First-principles data

| formula | space group | case | theory | result |
|---|---|---|---|---|
| thallium potassium indium oxide (TlKIn₂O₂) | Cm, no. 8 | at 2 GPa | DFT-r2SCAN | distance from Tl to its farthest first-shell neighbor 3.722 Å; change in cell volume -6.523 % |
| SnTl₂F₂Cl₄ | C2/m, no. 12 | +2% biaxial strain in the (001) plane | r2SCAN+rVV10 | distance from Tl to its farthest first-shell neighbor 2.899 Å; strain component in the direction normal to (001) -2.274 % |
| TlInSe | C2/m | +1.5% biaxial strain in the (001) plane | DFT-r2SCAN | distance from Tl to its farthest first-shell neighbor 3.482 Å |